formula  space group  system  theory  result
monoclinic InBa3KAs2Te2  P2/m  -  r2SCAN+rVV10  formation energy per atom -1.4 eV per atom
trigonal CaAuBF10  P3  -  r2SCAN+rVV10  interlayer sliding barrier 0.71 meV/Å²; sliding energy barrier (higher value if there are two interlayer gaps) 0.71 meV/Å²
tetragonal Al4ZnNb10(111) slab  P4_2/mnm  -  DFT-r2SCAN  specific surface energy 2.4 J/m^2
monoclinic Ca2N3  C2/m  non-spin-polarized  DFT-r2SCAN  formation energy per atom -0.7 eV per atom
K2NiF4-type SnBa2O4(001) slab  -  -  RPBE  RPBE adsorption energy of H 0.37 eV
orthorhombic K2ZrO4  Pbcn  -  DFT-r2SCAN  formation energy per atom -2.3 eV per atom
hexagonal TaGaN2  P6_3/mmc  H_{i}  DFT-r2SCAN  ΔV_rel(H_i) 4.5 Å^3
Sr8Ti7O20(O2)2  Aea2  -  r2SCAN+U  net magnetic moment μ 0.0 μB per atom
GdFeO3-type RhBiO3  -  -  DFT-r2SCAN  bulk modulus K 194 GPa
SbO(PO4)  C2/c  -  r2SCAN+rVV10  bulk modulus K 101 GPa
Ni3B  Pnma  (011) surface, no spin  DFT-r2SCAN  work function 4.8 eV
Sc4As3Se  P-6m2  -  DFT-PBEsol  calculated band-gap energy 0.0 eV